Compound; Space group; System; Theory; Remark; Result
hexafluoroacetylacetone (enol) adsorbed on amorphous Si2N2O with 1.7 NH2, 3.4 OH and 3.4 NH per nm²; -; adsorbed as the whole molecule, 0.85 per square nanometre; ωB97M-V//r2SCAN+rVV10; "not checked against measurements; one small patch, and a learned potential made the glass; the surface is metastable, as it has a lower form; at best metastable, as a reacted form is lower in r2SCAN+rVV10"; Ead (negative values indicate attraction to the surface) -0.97 eV
TiCl4 adsorbed on bare Ge(100), with buckled dimers (p(2×2)); -; coverage 0.78 per nm², intact; r2SCAN+rVV10; this method missed its lab check; Ead (negative values indicate attraction to the surface) -1.15 eV
gas-phase dissociation MoO2Et → MoO2 + C2H5; -; -; PBE0-D3(BJ)//ωB97X-D3(BJ); not checked against measurements; 0 K bond dissociation energy 3.07 eV
the aqueous cleavage of the Si-O bond of Si(OSiH3)F2-OSiH3 (a cluster model of SiO2) by acetic acid; -; 3 further explicit waters, etchant at 1 mol/L, associative path; PBE0-D3(BJ)/SMD//B3LYP-D4; "this method missed its lab check; in ωB97M-V/SMD it lies below a neighboring minimum, so is no barrier from that side"; G(TS1) − G(separated reactants) for Si–O formation at 25 °C 46.1 kJ mol⁻¹
the aqueous cleavage of the Si-H bond of Si(OH)F2-H by HF; -; 3 further explicit waters, etchant at 1 mol/L, associative path; LC-ωPBE-D3(BJ)/SMD//B3LYP-D4; this method missed its lab check; "activation free energy at 25 °C (largest rise from the reactants or any earlier minimum) 66.0 kJ mol⁻¹; log10 k (Eyring, per bond, k in s⁻¹, 25 °C, 1 M etchant) 1.2"
W; Im-3m, No. 229; O bound to a monovacancy; r2SCAN+rVV10 on rescaled r2SCAN geometries; not checked against measurements; "log10 of the vacancy concentration per host atom required to trap 50% of the O at 100 °C -46.8; log10 of the vacancy concentration per host atom required to trap 50% of the O at 400 °C -26.2; log10 of the vacancy concentration per host atom required to trap 50% of the O at 800 °C -16.6"
layered hexagonal (held flat) AlN with Mg on 12.5% of the cation sites and Mo on 4.17% of the cation sites; -; stress-free, one quasi-random Al40Mg6Mo2N48 cell; r2SCAN+rVV10; not checked against measurements; relative energy with respect to the wurtzite phase 128.8 meV per formula unit
an isolated pair of neutral Cd and Au atoms; -; lowest electronic state found, the interaction energy over the bare nuclei's repulsion; scalar-relativistic r2SCAN; not checked against measurements; "screening function at an interatomic distance of 0.4 Å 0.0612; screening function at an interatomic distance of 0.45 Å 0.0479; screening function at an interatomic distance of 0.5 Å 0.0383; screening function at an interatomic distance of 0.6 Å 0.0255; screening function at an interatomic distance of 0.7 Å 0.0171; screening function at an interatomic distance of 0.8 Å 0.0115"
amorphous oxide of In and Zn in the atomic ratio 1:2; -; "Zn atom (bonded to 4 O; 3.00 Å from the defect) at an O vacancy holding two H (charge 0; as two H on metals; the missing O was bonded to 4 In; nearest metals In at 2.3 Å, In at 2.6 Å, In at 2.6 Å, In at 2.8 Å and Zn at 3.0 Å)"; DFT (r2SCAN); "such values missed their lab check; a learned potential made the glass"; "⁶⁷Zn C_Q 17.2 MHz; electric field gradient asymmetry parameter 0.07"
breakdown of CCCHCHCCC already adsorbed on ruthenium (0001) into CCHCHCC* and C2*; -; -; harmonic transition-state theory on r2SCAN+rVV10//rev-vdW-DF2; "the same calculation in rev-vdW-DF2 missed its lab check on barriers; the barrier may be too low, as DFT didn't follow the whole path"; "log10 of the forward rate coefficient in s⁻¹ at 200 °C 0.4; log10 of the forward rate coefficient in s⁻¹ at 300 °C 2.6; log10 of the forward rate coefficient in s⁻¹ at 400 °C 4.1; log10 of the backward rate constant in site⁻¹ s⁻¹ at 300 °C and unit coverages 0.8"
disordered RuO2 layer on Ru(0001), with 3.8 OH per nm² (a model of ruthenium's native oxide); -; reaction O-H* + MoF6 → O-MoF5* + HF, 1.57 nm² cell; rev-vdW-DF2//r2SCAN+rVV10; "not checked against measurements; its electronic state is in doubt; one patch of a glass that a learned potential made; the reference surface relaxed to a lower form"; ΔE_des (gaseous product) 0.63 eV
process InClI2(g) + e⁻ → InI2(g) + Cl⁺(g) + 2e⁻; -; -; B2GP-PLYP-D3(BJ)//ωB97X-D3(BJ); not checked against measurements; reaction threshold energy from thermochemistry at 0 K 16.41 eV
rutile SnO2; P42/mnm; N on O's site, charge +3, spin 1, about C1 symmetry, nucleus: O with 1 N at 1.27 Å and 2 Sn at 2.30 to 2.31 Å, 1.27 Å from the atom with the most spin; r2SCAN on HSE06 geometries; "this charge is never the stable one; in a test radical the isotropic part was over 25% off the all-electron value"; "¹⁷O A_iso -30.8 MHz; A_dip(¹⁷O) (A∥ = A_iso + 2A_dip) 19.7 MHz"
wurtzite AlN doped with 16.7% Gd on the cation sites; -; ε = -1% (biaxial), (0001) film, Al40Gd8N48 SQS supercell, collective wurtzite-to-wurtzite inversion via the layered-hexagonal geometry; r2SCAN+rVV10; "this method missed its lab check; real films switch at far lower fields"; "forward intrinsic coercive field (maximum-slope estimate from the switching path) 41.0 MV/cm; backward-switching intrinsic Ec, from the steepest gradient of the energy–polarization path 40.1 MV/cm"
adsorbate-free Mo(110); -; "reaction SiH2* → SiH* + H* (further dissociation; following SiH4 → SiH3* + H* and then SiH3* → SiH2* + H*; the grafted Si is bonded to four Mo of the surface), in-plane supercell area 1.12 nm²"; RPBE//r2SCAN+rVV10; not checked against measurements; "E_act 0.03 eV; energy barrier of the reverse step 0.16 eV"
ligand-exchange channel leading from Si(CH3)3(N(CH3)2) + Si2H6 to SiH(CH3)2(N(CH3)2) + CH3SiH2SiH3 in the gas phase; -; -; transition-state theory with Eckart tunneling on PW6B95-D3(BJ)//ωB97X-D3(BJ); not checked against measurements; "log10(k∞/cm³ molecule⁻¹ s⁻¹) at 100 °C -52.7; log10(k∞/cm³ molecule⁻¹ s⁻¹) at 200 °C -44.9; log10(k∞/cm³ molecule⁻¹ s⁻¹) at 300 °C -39.8; log10(k∞/cm³ molecule⁻¹ s⁻¹) at 400 °C -36.2"
La interstitial in hydrogenated amorphous silicon nitride (a-SiN:H, 20 at.% H); -; q = +1, mean over supercells; DFT (r2SCAN); "the glass is a bond-switching model; the guest binds to a flaw of the glass in some cells"; "Bader atomic charge of La at the migration starting point 2.08 e; total spin magnetic moment at the initial NEB endpoint 0 μB; d_min(La–X), X = any atom, migration initial state 2.42 Å; elastic strain energy of the glass network at the start of migration 5.33 eV"
bare bixbyite In2O3(111); -; ligand transfer O* + BBr3 → O-BBr2* + Br*, which hands Br to a top In atom (originally bonded to 5 O), 1.78 nm² cell; transition-state theory on RPBE//r2SCAN+rVV10; "not checked against measurements; a higher saddle may lie on the way; the barrier may be largely the molecule's release from another site; the ligand ends on another atom; the saddle covers only a later part of the step"; "log10 k (k in s⁻¹) at 150 °C, starting from the adsorbed state 5.5; log10 k (k in s⁻¹) at 250 °C, starting from the adsorbed state 7.0; log10 k (k in s⁻¹) at 350 °C, starting from the adsorbed state 8.0"
amorphous oxide of In and Ga in the atomic ratio 3:1; -; "O atom (neighbours Ga at 1.86 Å (which has 4 O), In at 2.11 Å (5 O), In at 2.12 Å (6 O); 3.4 Å from the defect) at an O vacancy holding one H (charge -1; as H on metal; the missing O was bonded to 3 In and 1 Ga; nearest metals Ga at 1.6 Å, In at 2.3 Å, In at 2.6 Å, In at 3.0 Å and In at 3.6 Å)"; r2SCAN ΔSCF; "not checked against measurements; a learned potential made the glass; it may ionize in a larger cell; metals trap two of the electrons, and in HSE06 such forms are almost never as stable as charge +1; without the cell's charged background, about 0.2 eV higher per unit of positive charge"; O 1s chemical shift in binding energy, referenced to the average of all O sites in the defect-free film 0.12 eV
Fe_Pt in free-standing monolayer 1T-PtSe2; -; -; hybrid DFT (HSE06); such values missed their lab check; "(1+/0) level relative to the valence band maximum -0.13 eV; donor ionization energy (1+/0) 2.11 eV; absolute (+1/0) transition level (vacuum level = 0) -6.26 eV; acceptor ionization energy (0/1−) 1.02 eV; (0/1−) level's depth below the conduction band minimum 0.96 eV; absolute (0/-1) transition level (vacuum level = 0) -5.12 eV"
4H-SiC; -; Cr_Si center, 4H polytype, charge +1, spin 1/2, on the hexagonal site of Si, about C1 symmetry, nucleus: C with 1 Cr at 1.89 Å and 3 Si at 1.91 Å, 1.89 Å from the atom with the most spin; hybrid DFT (HSE06); -; "¹³C hyperfine tensor eigenvalue with the smallest absolute value -22.1 MHz; principal ¹³C hyperfine coupling constant of intermediate magnitude -31.7 MHz; ¹³C hyperfine tensor eigenvalue with the largest absolute value -33.3 MHz; core spin-polarisation contribution to the ¹³C Fermi contact term 7.79 MHz"
α-cristobalite SiO2(101) surface with 4.9 single silanol groups per nm²; -; band of the Hf-Cl stretch of Cl bonded to Hf (2 modes per cell) at the reacting site after the step O-HfCl3* + H2S → O-HfCl2(SH)* + HCl (earlier: HfCl4 binds at O-H and loses Cl as HCl), 1.6 nm² per periodic cell; DFT-PBEsol; the product may have lower forms; average bond length for the stretching mode 2.341 Å
reaction Ti(CH3CH(CH3)O)2* + H* → Ti(CH3CH(CH3)O)* + CH3CH(CH3)OH* on Si-terminated C54-TiSi2(111); -; -; harmonic transition-state theory on rev-vdW-DF2; "this method missed its lab check on barriers; the saddle is only one stage's, and another may be higher; DFT didn't follow the whole path"; "200 °C forward rate constant per site at unit coverages, log10(k/s⁻¹) 0.9; 300 °C forward rate constant per site at unit coverages, log10(k/s⁻¹) 3.1; 400 °C forward rate constant per site at unit coverages, log10(k/s⁻¹) 4.7; log10 of the backward rate constant in site⁻¹ s⁻¹ at 300 °C and unit coverages 10.9"
gas-phase dissociation In(tBu)3⁺ → In(tBu)2⁺ + tBu; -; -; ωB97M-V//ωB97X-D3(BJ); not checked against measurements; 0 K dissociation energy 0.83 eV